[r²SCAN] HfMgNY2 [P4/mmm]: reflectance (450 nm) = 46 %, reflectance (550 nm) = 45 %, reflectance (633 nm) = 47 %, reflectance (650 nm) = 48 %
[r²SCAN] AuCa3Zn2 [P4/mmm]: reflectance (450 nm) = 46 %, reflectance (550 nm) = 42 %, reflectance (633 nm) = 70 %, reflectance (650 nm) = 73 %
[r²SCAN] Ag2O4Te [Fddd]: reflectance (450 nm) = 17 %, reflectance (550 nm) = 20 %, reflectance (633 nm) = 19 %, reflectance (650 nm) = 19 %
[r²SCAN] CuGa3Zr2 [P63/mmc]: reflectance (450 nm) = 48 %, reflectance (550 nm) = 52 %, reflectance (633 nm) = 52 %, reflectance (650 nm) = 51 %
[r²SCAN] Ni6TiZn [P4/mmm]: reflectance (450 nm) = 68 %, reflectance (550 nm) = 68 %, reflectance (633 nm) = 67 %, reflectance (650 nm) = 67 %
[r²SCAN] AuPt5 [P4/mmm]: reflectance (450 nm) = 67 %, reflectance (550 nm) = 73 %, reflectance (633 nm) = 75 %, reflectance (650 nm) = 76 %
[r²SCAN] YPt8Sb2 [C2/m]: reflectance (450 nm) = 50 %, reflectance (550 nm) = 54 %, reflectance (633 nm) = 57 %, reflectance (650 nm) = 58 %
[r²SCAN] Ga6ScZr2 [P6/mmm]: reflectance (450 nm) = 47 %, reflectance (550 nm) = 52 %, reflectance (633 nm) = 52 %, reflectance (650 nm) = 52 %
[r²SCAN] Mg2PtSi [P63/mmc]: reflectance (450 nm) = 45 %, reflectance (550 nm) = 49 %, reflectance (633 nm) = 48 %, reflectance (650 nm) = 47 %
[r²SCAN] InLaPd6 [P4/mmm]: reflectance (450 nm) = 52 %, reflectance (550 nm) = 56 %, reflectance (633 nm) = 55 %, reflectance (650 nm) = 55 %
[r²SCAN] Ca2Ge3Pt5 [Ibam]: reflectance (450 nm) = 47 %, reflectance (550 nm) = 50 %, reflectance (633 nm) = 56 %, reflectance (650 nm) = 56 %
[r²SCAN] Zn5Zr [Cmmm]: reflectance (450 nm) = 48 %, reflectance (550 nm) = 48 %, reflectance (633 nm) = 52 %, reflectance (650 nm) = 52 %
[r²SCAN] AcH2Pt [R-3m]: reflectance (450 nm) = 12 %, reflectance (550 nm) = 26 %, reflectance (633 nm) = 55 %, reflectance (650 nm) = 55 %
[r²SCAN] AgCuMg2 [Fm-3m]: reflectance (450 nm) = 82 %, reflectance (550 nm) = 81 %, reflectance (633 nm) = 68 %, reflectance (650 nm) = 66 %
[r²SCAN] CrSiZr [I4/mmm]: reflectance (450 nm) = 46 %, reflectance (550 nm) = 48 %, reflectance (633 nm) = 55 %, reflectance (650 nm) = 55 %
[r²SCAN] Au2Pd8Te [Immm]: reflectance (450 nm) = 54 %, reflectance (550 nm) = 57 %, reflectance (633 nm) = 62 %, reflectance (650 nm) = 63 %
[r²SCAN] Pd2Sc3Zn3 [P-62m]: reflectance (450 nm) = 52 %, reflectance (550 nm) = 58 %, reflectance (633 nm) = 58 %, reflectance (650 nm) = 60 %
[r²SCAN] B4CaCo4La [P4/mmm]: reflectance (450 nm) = 37 %, reflectance (550 nm) = 42 %, reflectance (633 nm) = 47 %, reflectance (650 nm) = 48 %
[r²SCAN] Al2Ca3Si2 [Immm]: reflectance (450 nm) = 44 %, reflectance (550 nm) = 44 %, reflectance (633 nm) = 44 %, reflectance (650 nm) = 44 %
[r²SCAN] Mg4PdIn3 [P4/mmm]: reflectance (450 nm) = 76 %, reflectance (550 nm) = 82 %, reflectance (633 nm) = 81 %, reflectance (650 nm) = 83 %
[r²SCAN] antiperovskite Mn4N: reflectance (450 nm) = 42 %, reflectance (550 nm) = 48 %, reflectance (633 nm) = 46 %, reflectance (650 nm) = 46 %
[r²SCAN] Al7GaSr2 [P-4m2]: reflectance (450 nm) = 65 %, reflectance (550 nm) = 60 %, reflectance (633 nm) = 59 %, reflectance (650 nm) = 59 %
[r²SCAN] AlNi6Ti [P4/mmm]: reflectance (450 nm) = 62 %, reflectance (550 nm) = 65 %, reflectance (633 nm) = 71 %, reflectance (650 nm) = 70 %
[r²SCAN] Au4GaLa2Sn3 [P-4m2]: reflectance (450 nm) = 53 %, reflectance (550 nm) = 54 %, reflectance (633 nm) = 55 %, reflectance (650 nm) = 54 %
[r²SCAN] AlHf4S8 [F-43m]: reflectance (450 nm) = 25 %, reflectance (550 nm) = 16 %, reflectance (633 nm) = 12 %, reflectance (650 nm) = 12 %
[r²SCAN] Al2AuMn [P4/mmm]: reflectance (450 nm) = 59 %, reflectance (550 nm) = 59 %, reflectance (633 nm) = 62 %, reflectance (650 nm) = 62 %
[r²SCAN] Zr2TcRu [Fm-3m]: reflectance (450 nm) = 54 %, reflectance (550 nm) = 52 %, reflectance (633 nm) = 52 %, reflectance (650 nm) = 51 %
[r²SCAN] Al4Pd5Zr [P4/mmm]: reflectance (450 nm) = 27 %, reflectance (550 nm) = 56 %, reflectance (633 nm) = 67 %, reflectance (650 nm) = 68 %
[r²SCAN] Rh2Sc3Zn [P4/mmm]: reflectance (450 nm) = 35 %, reflectance (550 nm) = 45 %, reflectance (633 nm) = 54 %, reflectance (650 nm) = 54 %
[r²SCAN] Ga2NiRh [P4/mmm]: reflectance (450 nm) = 43 %, reflectance (550 nm) = 43 %, reflectance (633 nm) = 47 %, reflectance (650 nm) = 48 %
[r²SCAN] Al3Hf3Ni2Pd [P-62m]: reflectance (450 nm) = 57 %, reflectance (550 nm) = 57 %, reflectance (633 nm) = 57 %, reflectance (650 nm) = 56 %
[r²SCAN] BaGe2Pd4Sr [P-6m2]: reflectance (450 nm) = 40 %, reflectance (550 nm) = 49 %, reflectance (633 nm) = 54 %, reflectance (650 nm) = 59 %